| Formula | Symmetry | Case | Functional | Result |
|---|---|---|---|---|
| RbAgInCl6 | C2 | (100) surface, 3.5 Å film | PBEsol | electronic DOS in a window of about ±0.2 eV centered on the Fermi energy 0.370 states/eV per atom |
| TiRh2Sn | I4/mmm | Mn dopant on a Ti site, 1/8 substitution | r²SCAN | lattice parameter a 4.142 Å; c lattice constant 7.229 Å; average distance from the dopant site to its 12 nearest neighbors 2.827 Å; lattice volume change on a per-atom basis -0.062 % |